crystal	symmetry	system	method	remark	result
interstitial O atom in the vicinity of the a-HfO2/a-InGaZn4O7 interface	-	position 1.6 Å into a-HfO2 from interface 2, 1 O nearest neighbours at charge +2, 1 Hf + 1 In + 2 Zn nearest neighbours at charge -2	HSE06	one site in one model; the defect moves or rebonds away from this site; its depth differs with its charge; this method missed its lab check	(+1/-1) charge transition level above the VBM of amorphous InGaZn4O7 1.93 eV; separation between the amorphous InGaZn4O7 conduction-band edge and the +1/-1 trap level, EC − Et 0.55 eV; (+1/-1) charge transition level above the VBM of amorphous HfO2 1.90 eV; separation between the amorphous HfO2 conduction-band edge and the +1/-1 trap level, EC − Et 3.66 eV; (-1/-2) charge transition level above the VBM of amorphous InGaZn4O7 1.99 eV; separation between the amorphous InGaZn4O7 conduction-band edge and the -1/-2 trap level, EC − Et 0.49 eV
the transition state of the gas-phase protolysis In(CH3)I2 + HI → InI3 + CH4	-	singlet path	ωB97X-D3(BJ)	-	r(In–C) for the bond being broken 2.25 Å; Mayer bond order of the scissile indium–carbon bond 0.77; r(H–I) for the bond being broken 1.81 Å; Mayer bond order of the scissile hydrogen–iodine bond 0.61; forming In–I bond length 2.89 Å; Mayer bond order of the forming In-I bond 0.51
reaction of 10 TiF4(g) with 12 SiHCl3(g) to give TiSi2(s), 9 TiCl4(g), 10 SiF4(g) and 6 H2(g)	-	-	r²SCAN+rVV10//rev-vdW-DF2	this method missed its lab check, putting depositions too far uphill	electronic energy change of the reaction, ΔE -12.93 eV; Gibbs reaction energy at 200 °C, all gases at 1 bar each -13.19 eV; Gibbs reaction energy at 300 °C, all gases at 1 bar each -13.23 eV; Gibbs reaction energy at 400 °C, all gases at 1 bar each -13.30 eV
bond scission of adsorbed CH3NC(CH3)(O)O that gives CH3NC(CH3)O* and O* on copper (111)	-	-	r²SCAN+rVV10//rev-vdW-DF2	the same calculation in rev-vdW-DF2 missed its lab check	transition-state energy relative to the adsorbed reactant 0.20 eV
inward migration of atomic hydrogen at the (10-11) surface of ruthenium	-	adsorbed hydrogen at 15.1 atoms/nm² (10 per cell), the least strongly bound atom entering from its preferred surface site to the preferred site 0–2.15 Å deep, co-adsorbates left on the surface, classical over-barrier hopping without tunneling	rev-vdW-DF2 + harmonic transition-state theory	not checked against measurements; the saddle leads to a state with another adatom moved	decadic logarithm of the 200 °C rate coefficient in s⁻¹ -1.7; decadic logarithm of the 300 °C rate coefficient in s⁻¹ 0.9; decadic logarithm of the 400 °C rate coefficient in s⁻¹ 2.7
bare monoclinic HfO2(-111)	-	one impact of a neutral 25 eV Ar atom, incident at 75° from the normal, on a line that passes 1.67 Å from Hf 0.9 Å below the top and 1.94 Å from O 0.4 Å below the top, slab at 0 K, depths below the host's highest atom, negative above it	r²SCAN molecular dynamics	one trajectory, not a mean	projectile depth position (t = 170.4 fs) -3.45 Å
hexagonal GaN	-	Fe_Ga-As_N associate, charge +2, spin 5/2, about Cs symmetry, nucleus: Fe with 3 N at 1.91 Å and 1 As at 2.32 Å, part of the defect and with the most spin	PBEsol on HSE06 geometries	transition-metal guests' couplings missed their lab check; a state with opposed spins is lower; not HSE06's ground state; not a gapped ground state in this method; the orbital term is left out, and may be large	isotropic ⁵⁷Fe hyperfine coupling constant A_iso -7.65 MHz; ⁵⁷Fe dipolar hyperfine parameter A_dip (A∥ = A_iso + 2A_dip) -2.74 MHz
4H-SiC	P6_3mc	Co_i defect, 4H polytype, charge +1, 2 unpaired electrons, no free-carrier scattering, 1e20 defects/cm³, direction-averaged	HSE06 (partly with r²SCAN force constants) + T-matrix and Boltzmann transport	the same calculation in r2SCAN missed its lab check on dopants that give free carriers; the defect's scattering is probably a little low; leaves out scattering by the defect's spin or reorientation	lattice thermal conductivity at 300 K with a boundary scattering length of 20 nm 25.2 W/m-K; lattice thermal conductivity at 300 K with a boundary scattering length of 100 nm 53.8 W/m-K; lattice thermal conductivity at 300 K with a boundary scattering length of 1000 nm 97.7 W/m-K
monoclinic Ga2O3	-	V_Ga-Ca_Ga associate, Ga sites: CN = 4 to O, d_avg = 1.84 Å, and CN = 6 to O, d_avg = 2.00 Å, M = 0 μB (q = -2), 1 μB (q = -3), metastable at q = -2	HISS	one charge is never the lowest (negative U); may be a broken-symmetry spin state; the pair isn't bound at some charges; an unsure charge correction; the host also self-traps holes; such values missed their lab check	PL FWHM (0 K, hole capture, initial charge -3) 0.58 eV
cubic calcium oxide CaO	Fm-3m	cleavage along the (110) plane, cleaved between atomic layers 1.69 Å apart, each surface terminated by both Ca and O	r²SCAN+rVV10 on r²SCAN geometries	not checked against measurements	relaxed cleavage energy (sum over both faces, 1×1 cell) 3.72 J/m2; rigid decohesion energy (sum over both surfaces, no relaxation) 4.07 J/m2; ideal cleavage strength (rigid separation, estimated at the opening where the r2SCAN stress peaks) 23.3 GPa
rhombohedral Bi3SbTe6	R-3m	F_i defect, ordered alloy	r²SCAN+rVV10	-	fluorine Bader net charge at a total defect charge of +1 -0.80 e; fluorine Bader net charge at a total defect charge of -1 -0.83 e
decomposition AlH(CH3)2I* → AlH(CH3)I* + CH3* on CuAl(001) in its η2 phase (Al/Cu-terminated, axes b < c < a)	-	-	harmonic transition-state theory on rev-vdW-DF2	this method missed its lab check on barriers; the saddle is mainly another motion than the bond's breaking	base-10 logarithm of the forward reaction rate constant in s⁻¹ at 200 °C 4.1; base-10 logarithm of the forward reaction rate constant in s⁻¹ at 300 °C 5.4; base-10 logarithm of the forward reaction rate constant in s⁻¹ at 400 °C 6.3; base-10 logarithm of the per-site reverse rate constant in s⁻¹ at 300 °C and unit coverages 1.7
a-In–Ga–Zn–O with cation ratio In:Ga:Zn = 3:2:1	-	Ga atom (bonded to 5 O; 3.42 Å from the defect) at interstitial H (charge -1; as H on metal; nearest metals In at 1.8 Å, Ga at 2.5 Å, Zn at 2.7 Å, In at 3.0 Å and Ga at 3.1 Å)	r2SCAN	not checked against measurements; a learned potential made the glass; usually not the lowest form at this charge; without the cell's charged background, about 0.2 eV higher per unit of positive charge; with the core hole its sign may differ	ΔEB(Ga 1s, initial state) with respect to the pristine-film Ga average -0.20 eV; initial-state gallium 1s core-electron binding energy minus that of the same atom without the defect -0.39 eV
α-Al2O3	R-3c	Os on Al's site, charge +1, spin 1, about C1 symmetry, nucleus: O with 3 Al at 1.88 to 2.07 Å and 1 Os at 2.00 Å, 2.0 Å from the atom with the most spin	PBEsol on HSE06 geometries	not fully relaxed	isotropic part of the ¹⁷O hyperfine tensor -2.42 MHz; uniaxial hyperfine constant b of the oxygen-17 nucleus (A∥ = a + 2b) -4.56 MHz; ¹⁷O nuclear quadrupole coupling e²Qq/h -3.03 MHz; Voronoi spin population of the atom 0.061 electrons
amorphous ternary oxide containing indium and zinc in a mole ratio of 1 to 2	-	In atom (bonded to 5 O; 3.71 Å from the defect) at an O vacancy holding two H (charge 0; as two H on metals; the missing O was bonded to 2 In and 1 Zn; nearest metals Zn at 1.8 Å, In at 1.9 Å, In at 2.4 Å, In at 3.1 Å and Zn at 3.6 Å)	HSE06 on r²SCAN geometries	such values missed their lab check, which had only other elements; a learned potential made the glass	¹¹⁵In NQCC (C_Q) 156 MHz
orthorhombic (Pca2_1) Hf0.5Zr0.5O2(001) ferroelectric capacitor with W(110) electrodes at zero bias	-	8 cation planes, ordered alloy film, bcc W strained in-plane to the film, monodomain with abrupt interfaces, P from cubic fluorite, top electrode's first atomic layer swapped entirely for Ru, up-polarized (toward the top interface)	PBEsol with a finer k-mesh on r²SCAN+rVV10 geometries	the same calculation in HSE06 missed its lab check; an electrode reconstructed	φBn at the interface where P points from the electrode into the film 1.37 eV; electron barrier Φe at the interface with positive bound polarization charge 2.18 eV; EF − EV at the interface that the polarisation points away from 2.70 eV; hole SBH at the interface on the head side of the polarization vector 1.88 eV
Li/P co-substituted wurtzite AlN with cation-site fractions of 8.33% Li and 8.33% P	-	zero stress, one Al40Li4P4N48 SQS supercell, best unconstrained minimum-energy path found for switching 48 f.u.	PBEsol	not checked against measurements	polarization switching barrier 61.6 meV per formula unit
clean Pt(111)	-	ordered monolayer of the alkyne C20H38 (R-C≡CH → RCC* + ½ H2, R = octadecyl), 4.28 × 10¹⁴ molecules/cm², 2 per cell	r²SCAN+rVV10 on rev-vdW-DF2 geometries	this kind of calculation missed its lab check; such changes were mostly too negative; includes a rearrangement of the surface	overlayer-induced change in work function ΔW -2.19 eV
NbB2	P6/mmm	Si migration by the vacancy mechanism, on Nb's site, paired with a vacancy of Nb	r2SCAN	not checked against measurements; the ideal crystal is unstable in this method; a structure wasn't relaxed in its final electronic state; an upper bound; activation energies built on it missed their lab check	migration barrier within the (001) plane 4.02 eV; Em (3D), upper bound 6.65 eV; highest saddle-point energy for solute jumps, relative to the most stable solute–vacancy pair 0.25 eV
hexagonal palladium silicide Pd2Si	P-62m	bound C–vacancy pair, with the vacancy on the Si site,, lowest in energy of the symmetry-distinct Si sites, C–Pd coordination number 6	PBEsol on rescaled r²SCAN geometries	not checked against measurements	Eb of interstitial C to the vacancy (no ZPE, Eb > 0 for attraction) 1.02 eV; C–vacancy binding energy (relative to interstitial C, positive for attraction, with r2SCAN ZPE correction) 1.05 eV
bare m-ZrO2(001) surface	-	ordered monolayer of the carboxylic acid C13H26O2 (R-COOH → RCOO* + H*, R = dodecyl, H* on a surface anion)	optB88-vdW on rev-vdW-DF2 geometries	not checked against measurements; the surface may rebuild to a lower form; a small difference, which magnifies errors; at one density or more, includes a rearrangement of the surface	energy change per molecule added on taking the packing density from 2.48 to 3.73 per nm² (negative if energy is released) -3.7 eV
beta-Si3N4	P6_3/m	Ti_Si-Si_N associate, most stable geometry for each charge state	HSE06	not checked against measurements	P_min (q = +1, EF at VBM), lowest principal value of the elastic dipole tensor Pij (P > 0 for expansion) 16.4 eV; middle eigenvalue of the elastic dipole tensor, charge state +1, EF at the valence band maximum (positive for lattice expansion) 24.5 eV; P_max(q = +1, EF = E_VBM), largest eigenvalue of the elastic dipole tensor (positive = expansion) 43.7 eV
amorphous ternary oxide containing indium and zinc in a mole ratio of 2 to 1	-	O atom (bonded to 2 In and 2 Zn; 2.96 Å from the defect) at interstitial H (charge -1; as a hydroxyl; nearest metals Zn at 2.4 Å, Zn at 2.6 Å, In at 2.7 Å, In at 2.8 Å and In at 2.8 Å)	HSE06 on r²SCAN geometries	such values missed their lab check; a learned potential made the glass; it may ionize in a larger cell; metals trap two of the electrons, and in HSE06 such forms are almost never as stable as charge +1; the sign means little, as η is near 1	C_Q(¹⁷O) -1.98 MHz
otherwise bare β2(2×4)-reconstructed GaAs(001) surface	-	reaction C(CH3)3* → H* + CH2C(CH3)2(g) (β-hydride elimination; the group's β H atom goes to the As atom that bore the alkyl) at the two atoms of one dimer (As-C(CH3)3 and bare As), first-layer dimer, supercell area 2.55 nm²	r²SCAN+rVV10	not checked against measurements; other bonds change too; the surface rearranged as it relaxed	ΔE_rxn (separated products) 1.52 eV; reaction energy with products still adsorbed 1.22 eV; energy required to desorb the gaseous product 0.30 eV
reaction EtCpH* → (EtCp)* + H* on Ni/Si-terminated NiSi(111) precovered with 1.9 (EtCp) per nm²	-	1.54 nm² cell, EtCpH: 1-ethylcyclopentadiene	RPBE//rev-vdW-DF2	the clean surface's cell may differ in width	change in transition-state energy from the clean surface, with both energies relative to the gas 0.45 eV
2H-AlN	-	Hf_Al-Hf_Al associate, most stable geometry for each charge state	DD-r²SCAN	not checked against measurements	relaxation volume of the defect with charge -1, electron chemical potential at the VBM 20.4 Å^3; relaxation volume of the defect with charge -1, electron chemical potential at the CBM 13.4 Å^3; strain derivative of the defect formation energy, dE_f/dε, for biaxial tension in the (001) plane, q = -1, EF at the VBM -626 meV/%; rate of change of the formation energy with uniaxial-stress tensile strain along [100], q = -1, Fermi energy at the valence band edge, lowest value over orientations -231 meV/%; maximum strain derivative of the defect formation energy over orientations, uniaxial tension along [100], charge state -1, Fermi level at the VBM -206 meV/%
S at the Al site in the (111)-oriented Al3Sc/TiN coincidence-lattice interface with N-terminated TiN	-	one solute per 0.87 nm² of interface, lattice-matched at 1:4 surface cells with a 0° twist, mismatch strain of -3.4% and -3.4% taken up by TiN	r2SCAN	this method missed its lab check; an idealized interface, with no sites tried inside the TiN; the conductor would break within itself first	Rice-Wang embrittlement energy per solute atom, signed negative for embrittlers and positive for cohesion enhancers, solute ending up on the TiN fracture surface 0.92 eV; change in work of separation per unit area, solute on the TiN fracture surface 0.17 J/m2
MgAl2O4 spinel	-	Pb_Al defect	HSE06	a further charge may be stable; this method missed its lab check	most positive stable charge 1 e
the third transition state in the aqueous cleavage of the Si-O bond of SiF3-OSiH3 (a cluster model of SiO2) by HF	-	4 further explicit waters, etchant at 1 mol/L, associative path; at this point: H transfer	B3LYP-D4/C-PCM	-	Si(central)–O(leaving) bond length 1.818 Å; imaginary-mode frequency νi (magnitude) 534 cm⁻¹
amorphous ternary oxide containing gallium and zinc in a mole ratio of 5 to 1	-	Zn atom (bonded to 4 O and 1 H; to 4 O without the defect; 1.74 Å from the defect) at interstitial H (charge -1; as H on metal; nearest metals Ga at 1.7 Å, Zn at 1.7 Å, Ga at 3.0 Å, Ga at 3.1 Å and Ga at 3.2 Å)	r2SCAN	not checked against measurements; a learned potential made the glass; usually not the lowest form at this charge; includes a lasting rearrangement of the glass; without the cell's charged background, about 0.2 eV higher per unit of positive charge; with the core hole its sign may differ	ΔEB(Zn 1s, initial state) with respect to the pristine-film Zn average 0.02 eV; initial-state zinc 1s core-electron binding energy minus that of the same atom without the defect -0.36 eV
pre-reaction complex of the gas-phase protolysis MoBr4 + H2O2 → Mo(OOH)Br3 + HBr	-	triplet spin state	r²SCAN-D4//ωB97X-D3(BJ)	not checked against measurements	ΔH_298 with respect to the isolated reactants -53.7 kJ mol⁻¹
amorphous Ga-Zn oxide (Ga:Zn = 1:5)	-	O atom (neighbours Zn at 1.88 Å (which has 3 O), Zn at 1.96 Å (4 O), Zn at 2.00 Å (4 O), Zn at 2.08 Å (4 O)), defect-free, quenched sample 4, 1 eV broadening, energy scale calibrated to ZnO's measured peak	LAK with a full core hole on r²SCAN geometries	such values missed their lab check; a learned potential made the glass	O K-edge absorption threshold (taken at a cross-section of 0.25 Mb) 531.79 eV; absorption-weighted mean photon energy ⟨E⟩ at the O K edge from 528 to 548 eV 538.58 eV; energy of the 1st of 5 peaks in the oxygen K-edge X-ray absorption spectrum 533.3 eV; absorption peak position E_peak at the O K edge (peak 2 of 5) 534.7 eV; energy position of peak 3 of 5 in the O K-edge absorption spectrum 537.2 eV; location of the 4th of 5 maxima in the O K-edge absorption cross-section 541.3 eV